Simulation summary

PBE+D3(BJ) predicts that In4S2SeTe in Cm has an a-axis lattice constant of 17.02 angstrom, a unit-cell edge length b of 4.032 angstrom, a lattice parameter c of 6.961 angstrom, a theoretical density of 5.135 g/cm^3, a mean distance to the closest neighbouring atom of 2.596 angstrom and a ∠(a, c) of the conventional cell of 98.84 deg.